Calculated properties

Within PET-OMat-S (machine-learned potential), a Zn substitutional on In (next to 4 In, 4 Mg and 4 Y) in Mg2YIn3 (space group No. 12) (substitution level 1/18) is found to have a substitution energy of 0.3 eV. Within TM, a Ni substitutional on Cu in YCuBC (space group No. 129) (substitution level 1/8) (remark: doubtful: it includes the strain energy of another functional's geometry) is found to have a substitution energy of -0.5 eV. Within MS-PBEl, a Hf substitutional on Ti in TiTa2Sb (space group No. 131) (substitution level 1/8) (remark: doubtful: it includes the strain energy of another functional's geometry) is found to have a substitution energy of 0.2 eV. Within DFT-HSE06, Ga substituting for Ge in Ni5Al2Ge (space group C2/m) (1 in 4) is found to have a substitution energy of -0.3 eV.